Simulation summary

With r²SCAN+rVV10, we obtain for Pb substituting for Al (next to 3 C) in Al6C3N2 [R-3m] (1 in 18) a substitution energy E$_{sub}$ of 5.45 eV.

With PBEsol, we obtain for NdRh2Ge2(100) surface [I4/mmm] (8.2 Å thick film) a largest atomic spin magnetic moment of 3.437 μB.

Calculations on the (110) surface plane of La$_8$PtAu$_2$ [C2/m] (15.0 Å thick film) with HSE06 yield a density of states N(E) averaged over approximately E$_F$ ± 0.2 eV of 0.939 states/eV per atom.

With SevenNet-0 (machine-learned potential), we obtain for a neutral S vacancy (site 2 of 9) in Hf3Zr2S9Se [P3m1] (45-atom cell, from the pure elements) (remark: doubtful: it includes the strain energy of another functional's geometry) a defect formation enthalpy ΔH$_f$ of 2.42 eV.

With PBEsol, we obtain for the (100) surface plane of MgLaPdSi$_2$ [I$\bar{4}$m2] (8.3 Å thick film) a surface energy γ of 1.51 J m⁻².

Calculations on the Cr$_\text{Ge}$ defect in rhombohedral GeTe (with 6.25% chromium) with r2SCAN yield a calculated HOMO-LUMO gap of 0.000 eV.

Calculations on the Fe$_\text{Pd}$ defect in BaPdAg$_2$In$_4$ [R$\bar{3}$m] (sublattice concentration 1/4) with r²SCAN+rVV10 yield a density of states N(E) averaged over approximately E$_F$ ± 0.4 eV of 0.388 states/eV per atom, an electron spin polarization in an energy window around E$_F$ of -1.49 % and a largest atomic spin magnetic moment of 2.705 μB.

With r²SCAN+SOC, we obtain for the Ir$_\text{Co}$ defect (next to 12 Co) in Co$_7$Ni [Fm$\bar{3}$m] (with 14.3% iridium) a density of states N(E) averaged over approximately E$_F$ ± 0.4 eV of 0.882 states/eV per atom, a net magnetic moment of the simulation cell (spin only) of 13.02 μB, a largest atomic spin magnetic moment of 1.994 μB and a magnitude of the largest atomic orbital magnetic moment of 0.087 μB.